Computed values

Crystal, Symmetry, Theory, Remark, Formation energy [eV/atom]
Ca3CuAg2, P4/mmm, DFT (PBEsol), -, -0.19
ZrTiVS6, P3m1, r2SCAN+D3(BJ), -, -1.47
Na2TiSe3, Imm2, optB88-vdW, -, -1.10
HfPd2, P6/mmm, RPA@r2SCAN, -, -0.53
CaLa2SnO6, R3, DFT-LDA, -, -3.07
TaW3, Immm, OFR2, -, -0.09
Ga3AlPBi3, Amm2, DFT-LDA, doubtful: it includes the strain energy of another functional's geometry, 0.02
Na2Li2CaP2, R-3m, vdW-DF-cx, doubtful: it includes the strain energy of another functional's geometry, -0.72
CdGeIn4O8, R3m, PBEsol+D3(BJ), doubtful: it includes the strain energy of another functional's geometry, -1.49
In2BiSbSe4Te2, Cm, r2SCAN meta-GGA, doubtful: it includes the strain energy of another functional's geometry, -0.45
In3Al4As7, R3m, vdW-DF-C09, doubtful: it includes the strain energy of another functional's geometry, -0.33
Ti3S2Se4, P-3m1, optB86b-vdW, -, -1.27
Na6OSI2, Fm-3m, MACE-MPA-0 (machine-learned potential), -, -1.27
K2NaInF6, I4/m, DFT-LDA, doubtful: it includes the strain energy of another functional's geometry, -2.93
ordered Hg0.25Zn0.75Se0.5Te0.5, R3m, r2SCAN+rVV10, -, -0.50
LaAuSi, Pmmm, OFR2, doubtful: it includes the strain energy of another functional's geometry, -0.89
Cs4TlI5, I4, optB88-vdW, doubtful: it includes the strain energy of another functional's geometry, -1.68
CuSc2AsS2, I-4m2, DFT (PBEsol), -, -1.04
CaGaH5, P2_1, r2SCAN meta-GGA, -, -0.25
CeTaSbO, P4/nmm, r2SCAN meta-GGA, doubtful: the cell isn't fully relaxed, -1.85
Ir4SeS3F4, R3m, r2SCAN+D3(BJ), -, -0.96
Mg2ZrIn, P4/mmm, optB88-vdW, -, 0.00
Cs2MgPbSe3S, Cm, SevenNet-l3i5 (machine-learned potential), -, -0.87
ordered K0.5Na0.5CuSe, P-3m1, PET-OMAD-S+D3(BJ) (machine-learned potential), -, -0.62
Ba4CaBi2O2, P4/mmm, r2SCAN meta-GGA, -, -1.93
Sr2CrNbO6, C2/m, HSE06 hybrid DFT, not the ground state, -2.91
ScPS4, P-1, vdW-DF3-opt1, -, -1.09
Sr2MgAl2In, Cm, r2SCAN+SOC, doubtful: it includes the strain energy of another functional's geometry, -0.32
Sc4Al3, P6/mmm, r2SCAN meta-GGA, -, -0.37
Ti2CoRuPt2Al2, C222, DFT-LDA, doubtful: it includes the strain energy of another functional's geometry, -0.81
BaMg3La2, P4/mmm, r2SCAN meta-GGA, -, -0.09
LiAlGe, F-43m, PET-OMAD-S (machine-learned potential), -, -0.30